Computed values

Calculations on PbMg3Zn2Se6 [Cm, #8] with GGA-PBEsol yield a bulk modulus B0 of 51 GPa.

With GGA-PBEsol, we obtain for Cs2TlInBr4 [P2/m, #10] an electron effective mass m* of 0.44 mₑ.